Simulation summary

SnPtS3Se (space group Cm)
functional: LDA
electron effective mass m*: 0.44 m0

CdPb3SSeTe2 (space group Cm)
functional: rev-vdW-DF2
remark: doubtful
electron effective mass m*: 0.25 m0

LiScPtSn (space group F-43m)
functional: LDA
electron effective mass m*: 1.89 m0

MgCd4SSe4 (space group Imm2)
functional: PBEsol
electron effective mass m*: 0.09 m0

Li2TlAlSe4 (space group I-4)
functional: vdW-DF-C09
electron effective mass m*: 0.26 m0

Sr2HgO3 (space group I4/mmm)
functional: PBEsol+U
electron effective mass m*: 0.31 m0

Mg2ZnSeTe2 (space group I-4m2)
functional: LDA
electron effective mass m*: 0.13 m0

AlGeTe (space group R-3m)
functional: LDA
electron effective mass m*: 0.07 m0

Cs2ZnF4 (space group I4/mmm)
functional: r²SCAN+D4+SOC
electron effective mass m*: 0.46 m0

CsRbLi2SnSe4 (space group P2)
functional: AK13
remark: doubtful
electron effective mass m*: 1.45 m0

Ba3Ca3Bi2SbH3 (space group R32)
functional: r2SCAN
electron effective mass m*: 0.30 m0

Sr2Ca4TeSe4S (space group C2)
functional: PBEsol
remark: doubtful
electron effective mass m*: 0.37 m0

LiSr2CuO4 (space group P4/mmm)
functional: M11-L
electron effective mass m*: 1.16 m0

ZrPt2S2Se4 (space group C2/m)
functional: rVV10
remark: doubtful
electron effective mass m*: 0.60 m0

CsNaK4I6 (space group C2/m)
functional: r2SCAN
electron effective mass m*: 0.35 m0

Sr2BiNbO6 (space group R-3)
functional: PBEsol
electron effective mass m*: 0.51 m0

K2Cd2OSe2 (space group C2/m)
functional: LDA
electron effective mass m*: 0.18 m0

SrCa3Cl4Br4 (space group Cm)
functional: PBEsol
electron effective mass m*: 0.44 m0

Pb2ZnSeS2 (space group C2/c)
functional: vdW-DF-cx
remark: doubtful
electron effective mass m*: 0.22 m0

LiLuS2 (space group R-3m)
functional: HSE06
electron effective mass m*: 0.40 m0

Ag2ScGaSSe3 (space group P1)
functional: HISS
electron effective mass m*: 0.33 m0

ZnCd3P8 (space group P1)
functional: r2SCAN
electron effective mass m*: 0.48 m0

NaPt2Se3 (space group R-3m)
functional: LDA
electron effective mass m*: 0.24 m0

FrCsPb2F6 (space group Fm-3m)
functional: PBEsol+SOC
electron effective mass m*: 0.35 m0

In3Al4As7 (space group R3m)
functional: BLYP
electron effective mass m*: 0.05 m0

InAlBAs3 (space group Cm)
functional: LDA
electron effective mass m*: 0.31 m0

BeZnTe2 (space group Cm)
functional: PBEsol
remark: doubtful
electron effective mass m*: 0.55 m0

TeAsF (space group P3m1)
functional: rVV10
remark: doubtful: it relaxed to a cell whose proportions differ from the given one's by over 8%
electron effective mass m*: 0.11 m0

Sr2LuBiO6 (space group C2/m)
functional: r2SCAN
remark: doubtful
electron effective mass m*: 0.50 m0

Co2AsPO8 (space group P-1)
functional: r²SCAN+rVV10
electron effective mass m*: 1.12 m0

RbPBr6 (space group C2/m)
functional: PBEsol
remark: doubtful: the gap is so narrow that the bands may be inverted
electron effective mass m*: 0.44 m0

Ba2RhTaO6 (space group Fm-3m)
functional: HSE06
remark: doubtful
electron effective mass m*: 0.43 m0